Computed values

amorphous InGaZnO$_{4}$, Zn atom (neighbours O at 1.89, 2.00, 2.01 and 2.14 Å; nearest metal Zn at 3.10 Å), pristine structure from quench run 6
functional: LAK ΔSCF on r2SCAN geometries
remark: not checked against measurements; a learned potential made the glass
ΔE$_{B}$(Zn 2p) with respect to the pristine-film Zn average: -0.26 eV